First-principles data

CuF₆MgNa (space group P312), neutral fluorine-site vacancy, relative to the pure elements, supercell of 27 atoms by PBEsol → defect formation energy 2.10 eV
MoSe₂Te₆W₃ (space group P3m1), neutral selenium-site vacancy (site 1 of 2), relative to the pure elements, supercell of 36 atoms by HSE06 (remark: doubtful: it includes the strain energy of another functional's geometry) → defect formation energy 3.98 eV
AlGaIn₃Sb₅ (space group Imm2), neutral antimony-site vacancy (site 4 of 5), relative to the pure elements, supercell of 30 atoms by HSE06 (remark: doubtful: it includes the strain energy of another functional's geometry) → defect formation energy 2.96 eV
Ba₂CuN₂ (space group I4/mmm), neutral oxygen interstitial defect, relative to the pure elements, supercell of 25 atoms by MACE-MPA-0 (machine-learned potential) → defect formation energy -2.50 eV
W2VReS8 (space group Pmm2), neutral W vacancy (site 2 of 2), 24-atom cell, from the pure elements by SevenNet-l3i5+D3(BJ) (machine-learned potential) → defect formation energy 4.26 eV
CaN₂Sn (space group R3̄m), neutral calcium antisite on the tin site, relative to the pure elements, supercell of 28 atoms by PBEsol+D3(BJ) (remark: doubtful: it includes the strain energy of another functional's geometry) → defect formation energy 0.65 eV
LaP₂Rh₂ (space group I4/mmm), neutral rhodium-site vacancy (5-fold site), relative to the pure elements, supercell of 30 atoms by r2SCAN+SOC (remark: doubtful: it includes the strain energy of another functional's geometry) → defect formation energy 2.28 eV
Co₂RhTi (space group P4/mmm), neutral titanium antisite on the rhodium site, relative to the pure elements, supercell of 32 atoms by vdW-DF-cx (remark: doubtful: it includes the strain energy of another functional's geometry) → defect formation energy 0.37 eV
Hf6MnZn5 (space group Immm), neutral Zn vacancy (next to 8 Hf, 2 Mn and 4 Zn), 24-atom cell, from the pure elements by PBEsol → defect formation energy 1.74 eV
TiW2NbSe8 (space group P-6m2), neutral Nb-on-W antisite, 36-atom cell, from the pure elements by HSE06 (remark: doubtful: it includes the strain energy of another functional's geometry) → defect formation energy -1.09 eV
Ge₂LaLi (space group Pnma), neutral lithium-site vacancy, relative to the pure elements, supercell of 32 atoms by r2SCAN → defect formation energy 1.18 eV
CaPt2O4 (space group P42/mmc), neutral Pt vacancy, 28-atom cell, from the pure elements by PBEsol → defect formation energy 3.54 eV
Al₃Cu₂Ir₂Ni (space group Cmm2), neutral nitrogen interstitial defect, relative to the pure elements, supercell of 32 atoms by SevenNet-l3i5 (machine-learned potential) → defect formation energy 1.20 eV
Y4ScP5 (space group I4/m), neutral P interstitial, 30-atom cell, from the pure elements by r2SCAN → defect formation energy 2.59 eV
Li₂O₃Ta (space group C2/m), neutral oxygen-site vacancy (site 1 of 2), relative to the pure elements, supercell of 36 atoms by r2SCAN → defect formation energy 6.45 eV
As₂Sc₃Te (space group P6₃/mmc), neutral tellurium antisite on the scandium site (next to 3 As and 3 Te), relative to the pure elements, supercell of 48 atoms by TM (remark: doubtful: it includes the strain energy of another functional's geometry) → defect formation energy 4.49 eV
MoRh₇ (space group Fm3̄m), neutral rhodium antisite on the molybdenum site, Mo-rich environment, 32 atoms per supercell by PBEsol → defect formation energy 0.83 eV
Ta₅W₃ (space group P4/mmm), neutral tantalum-site vacancy (site 1 of 3), Ta-rich environment, 32 atoms per supercell by r2SCAN → defect formation energy 5.35 eV
Pb2CdSe2Te (space group P-3m1), neutral H interstitial, 24-atom cell, from the pure elements by SCAN (remark: doubtful: it includes the strain energy of another functional's geometry) → defect formation energy 1.35 eV
Cs2SiH6 (space group Fm-3m), neutral Cs vacancy, 36-atom cell, from the pure elements by PBEsol → defect formation energy 3.64 eV
Ca2Au3Sn2 (space group C2/m), neutral Sn-on-Au antisite (11-fold site), 42-atom cell, from the pure elements by r2SCAN (remark: doubtful) → defect formation energy 1.09 eV
TiTaCo2 (space group P4/mmm), neutral Ti-on-Ta antisite, 32-atom cell, from the pure elements by PBEsol → defect formation energy -0.18 eV
AsSi₂Sr₅ (space group I4/mcm), neutral strontium-site vacancy (8-fold site), relative to the pure elements, supercell of 32 atoms by r2SCAN → defect formation energy 1.27 eV
ordered Mg₀.₆₂₅Cd₀.₃₇₅S (space group P4̄), neutral cadmium antisite on the magnesium site (site 4 of 4), relative to the pure elements, supercell of 32 atoms by PET-OMat-S (machine-learned potential) → defect formation energy 1.57 eV
La2TiIr4Ge3 (space group P-4m2), neutral Ir interstitial, 30-atom cell, from the pure elements by r2SCAN+D3(BJ) (remark: doubtful: it includes the strain energy of another functional's geometry) → defect formation energy 2.03 eV
Si7Ge3Sn4 (space group P1), neutral Si vacancy (site 7 of 7), 28-atom cell, from the pure elements by PBEsol (remark: doubtful: a label or description may not fit the structure that was computed) → defect formation energy 0.54 eV
ordered Sn₀.₃₇₅Ge₀.₂₅Si₀.₃₇₅ (space group P3m1), neutral silicon antisite on the germanium site (next to 4 Si), relative to the pure elements, supercell of 32 atoms by SevenNet-l3i5 (machine-learned potential) → defect formation energy 0.06 eV
BaHgS₄Sn (space group Ama2), neutral mercury-site vacancy, relative to the pure elements, supercell of 28 atoms by r2SCAN → defect formation energy 3.16 eV
In3Ga3P4As2 (space group Pmm2), neutral P-on-In antisite (next to 2 As and 2 P), 24-atom cell, from the pure elements by r2SCAN+D3(BJ) → defect formation energy 2.41 eV
S₆SeSn₄Te (space group R3m), neutral tellurium self-interstitial, relative to the pure elements, supercell of 24 atoms by r2SCAN (remark: doubtful) → defect formation energy 1.91 eV
Al₃AsPSb (space group P3m1), neutral arsenic-site vacancy (site 1 of 2), relative to the pure elements, supercell of 48 atoms by LDA (remark: doubtful) → defect formation energy 3.80 eV
SSe₄TeZr₃ (space group P3m1), neutral selenium antisite on the tellurium site, relative to the pure elements, supercell of 36 atoms by HSE06+D3(BJ) (remark: doubtful: it includes the strain energy of another functional's geometry) → defect formation energy -0.65 eV